According to PBEsol, tetragonal PbSn₄S₅ (space group I4/mmm) has a volume per atom of 24.0 Å³/atom. At the PET-OMat-S (machine-learned potential) level, tetragonal Cr₃Fe₃Ni₂C₂ (space group P4̄m2) (-0.8% axial strain in the [110] direction) shows a volume per atom of 10.6 Å³/atom.